| compound | symmetry | case | method | remark | result |
|---|---|---|---|---|---|
| ilmenite-type LiTaO3 | R-3 | (11-20) facet, 7.9 Å film | PBE | - | E_surf 0.90 J/m2 |
| TiMoN2 | - | (10-10)-oriented film, about 7 Å thick, with As for the outermost N | r2SCAN | - | N(E) within ~0.2 eV of EF 0.601 states/eV per atom |
| FeSb3 | Im-3 | Ag_Fe center, 1 in 8 | SevenNet-0 (machine-learned potential) | - | substitutional energy 0.74 eV |
| rock-salt HfN | Fm-3m | Va_N (q = 0) center, 32-atom cell, N-rich | PBE | - | formation enthalpy 3.12 eV |
| TaNbCS | Imm2 | - | MACE-MPA-0 (machine-learned potential) | - | min. optical phonon freq. at Γ (imag. as negative) 93.73 cm⁻¹ |
| MoAl5 | P-1 | Zn_Al center (next to 9 Al and 3 Mo), 1 in 30 | r²SCAN+D3(BJ)-ATM | - | N(E) within ~0.4 eV of EF 0.200 states/eV per atom |
| TiSiO4 | P2/c | (001) facet, 6.7 Å film | PBEsol | - | E_surf 1.32 J/m2 |
| Ga4Al3BN4As4 | P3m1 | - | PBEsol | - | N(E) within ~0.4 eV of EF 0.124 states/eV per atom; mixing energy relative to GaAlNAs and GaBNAs in the P3m1 structure 34.46 meV/atom |
| ordered In0.5Ga0.5N | - | (11-20)-oriented film, about 8 Å thick (on the ordered crystal's own axes), with Al for the outermost In | PBEsol | - | electron affinity 4.55 eV |
| HfWFe2 | P4/mmm | (110) facet, 6.4 Å film | PBEsol | - | magnetic moment per atom 0.10 Bohr magnetons per atom |
| TiRu2Cu | P4/mmm | (110) facet, 6.5 Å film | r2SCAN | - | work function Φ 4.77 eV |
| GaSe | - | Va_Ga (q = 0) center in a sheet, 36-atom cell, Se-rich | r2SCAN | - | formation enthalpy 1.87 eV |
| CuPt-ordered Ga0.5Al0.5As | R3m | - | PBE | doubtful: it includes the strain energy of another functional's geometry | heat of formation -0.42 eV/atom |
| ordered Cs0.5Rb0.5GeBr3 | Pm | Ge_i (q = 0) center, 30-atom cell | r²SCAN0 | - | computed largest Eg near the Fermi energy 3.239 eV; computed E_LUMO − E_HOMO 3.239 eV |
| ordered In0.75Al0.25N | P3m1 | - | PBEsol | - | unit-cell parameter a 3.425 angstrom; c-axis lattice parameter 11.19 angstrom; mass density 6.244 g/cm3; average distance from each atom to its closest neighbor 2.051 angstrom; shortest interatomic contact 1.870 angstrom |
| LaLuO2S | P3m1 | under +1.5% of biaxial strain in the (0001) plane (on the ordered crystal's own axes) | PBEsol+D3(BJ) | - | computed largest Eg near the Fermi energy 2.614 eV; computed E_LUMO − E_HOMO 2.614 eV |